* YAlS3 in R-3: r²SCAN bulk/shear modulus ratio 2.42, P-wave velocity V_P 6.38 km/s, v_t 3.29 km/s, Debye sound velocity v_D 3.69 km/s, characteristic Debye temperature Θ 397 K, minimum lattice thermal conductivity 0.94 W/mK
* TiPd6Sn in P4/mmm: r²SCAN (remark: metallic, and in good metals electrons carry most of the heat) bulk/shear modulus ratio 2.41, P-wave velocity V_P 5.07 km/s, v_t 2.62 km/s, Debye sound velocity v_D 2.93 km/s, characteristic Debye temperature Θ 351 K, minimum lattice thermal conductivity 0.93 W/mK
* KAlH2 in Cmcm: r²SCAN bulk/shear modulus ratio 1.64, P-wave velocity V_P 4.95 km/s, v_t 2.87 km/s, Debye sound velocity v_D 3.19 km/s, characteristic Debye temperature Θ 354 K, minimum lattice thermal conductivity 0.83 W/mK
* Fe4CoB2P in I4/mcm: r²SCAN (remark: metallic, and in good metals electrons carry most of the heat) bulk/shear modulus ratio 1.95, P-wave velocity V_P 6.65 km/s, v_t 3.67 km/s, Debye sound velocity v_D 4.09 km/s, characteristic Debye temperature Θ 576 K, minimum lattice thermal conductivity 1.7 W/mK
* Sr3InGaSi2 in Imm2: r²SCAN (remark: metallic, and in good metals electrons carry most of the heat) bulk/shear modulus ratio 1.37, P-wave velocity V_P 4.60 km/s, v_t 2.80 km/s, Debye sound velocity v_D 3.09 km/s, characteristic Debye temperature Θ 301 K, minimum lattice thermal conductivity 0.61 W/mK
* Mn3Ni2Si in Fd-3m: r²SCAN (remark: metallic, and in good metals electrons carry most of the heat) bulk/shear modulus ratio 1.51, P-wave velocity V_P 6.14 km/s, v_t 3.64 km/s, Debye sound velocity v_D 4.04 km/s, characteristic Debye temperature Θ 515 K, minimum lattice thermal conductivity 1.4 W/mK
* Ca6ZnIn5 in Cmmm: r²SCAN (remark: metallic, and in good metals electrons carry most of the heat) bulk/shear modulus ratio 1.63, P-wave velocity V_P 3.95 km/s, v_t 2.30 km/s, Debye sound velocity v_D 2.55 km/s, characteristic Debye temperature Θ 251 K, minimum lattice thermal conductivity 0.52 W/mK
* MnTi(SO4)3 in R3c: r²SCAN+U bulk/shear modulus ratio 1.85, P-wave velocity V_P 5.97 km/s, v_t 3.34 km/s, Debye sound velocity v_D 3.72 km/s, characteristic Debye temperature Θ 461 K, minimum lattice thermal conductivity 1.2 W/mK
* Ca4Ag3Zn in Pmm2: r²SCAN (remark: metallic, and in good metals electrons carry most of the heat) bulk/shear modulus ratio 2.25, P-wave velocity V_P 3.72 km/s, v_t 1.97 km/s, Debye sound velocity v_D 2.20 km/s, characteristic Debye temperature Θ 219 K, minimum lattice thermal conductivity 0.48 W/mK
* ScBr2Cl in C2/m: r²SCAN+rVV10 bulk/shear modulus ratio 1.79, P-wave velocity V_P 2.78 km/s, v_t 1.58 km/s, Debye sound velocity v_D 1.75 km/s, characteristic Debye temperature Θ 170 K, minimum lattice thermal conductivity 0.35 W/mK
* Fe3Cr2Si3O12 in Cc: r²SCAN+U bulk/shear modulus ratio 2.18, P-wave velocity V_P 7.74 km/s, v_t 4.13 km/s, Debye sound velocity v_D 4.61 km/s, characteristic Debye temperature Θ 637 K, minimum lattice thermal conductivity 1.9 W/mK
* Ca3Ga2Si4 in C2/m: r²SCAN (remark: metallic, and in good metals electrons carry most of the heat) bulk/shear modulus ratio 1.57, P-wave velocity V_P 5.89 km/s, v_t 3.46 km/s, Debye sound velocity v_D 3.83 km/s, characteristic Debye temperature Θ 414 K, minimum lattice thermal conductivity 0.94 W/mK
* Hf2RuAu3 in P4mm: r²SCAN (remark: metallic, and in good metals electrons carry most of the heat) bulk/shear modulus ratio 2.74, P-wave velocity V_P 4.06 km/s, v_t 2.01 km/s, Debye sound velocity v_D 2.26 km/s, characteristic Debye temperature Θ 258 K, minimum lattice thermal conductivity 0.66 W/mK
* Ir3B2 in Fdd2: r²SCAN (remark: metallic, and in good metals electrons carry most of the heat) bulk/shear modulus ratio 3.39, P-wave velocity V_P 4.96 km/s, v_t 2.28 km/s, Debye sound velocity v_D 2.57 km/s, characteristic Debye temperature Θ 336 K, minimum lattice thermal conductivity 1.0 W/mK
* Li3CeBi2 in P-3m1: r²SCAN bulk/shear modulus ratio 1.35, P-wave velocity V_P 3.42 km/s, v_t 2.09 km/s, Debye sound velocity v_D 2.30 km/s, characteristic Debye temperature Θ 237 K, minimum lattice thermal conductivity 0.50 W/mK
* CrRh6Pt in P4/mmm: r²SCAN (remark: metallic, and in good metals electrons carry most of the heat) bulk/shear modulus ratio 1.72, P-wave velocity V_P 5.85 km/s, v_t 3.35 km/s, Debye sound velocity v_D 3.72 km/s, characteristic Debye temperature Θ 461 K, minimum lattice thermal conductivity 1.2 W/mK
* RhIr2Ga6 in P-3m1: r²SCAN (remark: metallic, and in good metals electrons carry most of the heat) bulk/shear modulus ratio 5.54, P-wave velocity V_P 4.28 km/s, v_t 1.63 km/s, Debye sound velocity v_D 1.85 km/s, characteristic Debye temperature Θ 215 K, minimum lattice thermal conductivity 0.64 W/mK
* LaIr2SnSb in P4/nmm: r²SCAN (remark: metallic, and in good metals electrons carry most of the heat) bulk/shear modulus ratio 3.25, P-wave velocity V_P 4.15 km/s, v_t 1.94 km/s, Debye sound velocity v_D 2.18 km/s, characteristic Debye temperature Θ 233 K, minimum lattice thermal conductivity 0.57 W/mK
* Mn2Pd3Al in P2/m: r²SCAN (remark: metallic, and in good metals electrons carry most of the heat) bulk/shear modulus ratio 2.70, P-wave velocity V_P 5.02 km/s, v_t 2.50 km/s, Debye sound velocity v_D 2.81 km/s, characteristic Debye temperature Θ 342 K, minimum lattice thermal conductivity 0.94 W/mK
* CaLa2MnO6 in R-3: r²SCAN+U bulk/shear modulus ratio 2.54, P-wave velocity V_P 5.94 km/s, v_t 3.02 km/s, Debye sound velocity v_D 3.38 km/s, characteristic Debye temperature Θ 428 K, minimum lattice thermal conductivity 1.2 W/mK
* C2H4NaO6P in P2/c: r²SCAN+rVV10 bulk/shear modulus ratio 1.51, P-wave velocity V_P 4.75 km/s, v_t 2.81 km/s, Debye sound velocity v_D 3.12 km/s, characteristic Debye temperature Θ 430 K, minimum lattice thermal conductivity 1.2 W/mK
* Ca8As5I in I-4: r²SCAN+rVV10 bulk/shear modulus ratio 1.55, P-wave velocity V_P 4.76 km/s, v_t 2.80 km/s, Debye sound velocity v_D 3.10 km/s, characteristic Debye temperature Θ 312 K, minimum lattice thermal conductivity 0.66 W/mK
* MnSeO3 in Pnma: r²SCAN+U bulk/shear modulus ratio 2.06, P-wave velocity V_P 5.47 km/s, v_t 2.97 km/s, Debye sound velocity v_D 3.31 km/s, characteristic Debye temperature Θ 426 K, minimum lattice thermal conductivity 1.2 W/mK
* MgMnVS4 in Imm2: r²SCAN (remark: metallic, and in good metals electrons carry most of the heat) bulk/shear modulus ratio 3.25, P-wave velocity V_P 5.89 km/s, v_t 2.75 km/s, Debye sound velocity v_D 3.10 km/s, characteristic Debye temperature Θ 344 K, minimum lattice thermal conductivity 0.88 W/mK